compound, space group, functional, result
LiCe2ScS5, Cmc2_1, DFT (r2SCAN), electron density of states mass 0.54 m_e; effective density of conduction states at 300 K 1e+19 per cm³; distance to the next conduction band of its spin 0.44 eV; distance to the conduction bottom of the other spin 0.05 eV; hole mass 26 m_e; hole density of states mass 8.5 m_e
Li2CuO2, C2/m, DFT (r2SCAN), electron density of states mass 7.4 m_e; effective density of conduction states at 300 K 5.1e+20 per cm³; distance to the next conduction band of its spin 0.08 eV; hole mass 5.4 m_e; hole density of states mass 7.5 m_e; effective density of valence states at 300 K 5.2e+20 per cm³
Li2MgGeS4, Pmn21, DFT (r2SCAN), electron density of states mass 2.4 m_e; effective density of conduction states at 300 K 9.2e+19 per cm³; distance to the next conduction band 0.00 eV; hole mass 1.7 m_e; hole density of states mass 3.8 m_e; effective density of valence states at 300 K 1.9e+20 per cm³
SrPdNpO6, P-31c, DFT (r2SCAN), electron density of states mass 9.3 m_e; effective density of conduction states at 300 K 7.1e+20 per cm³; distance to the next conduction band of its spin 0.00 eV; distance to the conduction bottom of the other spin 0.05 eV; hole density of states mass 33 m_e; effective density of valence states at 300 K 4.8e+21 per cm³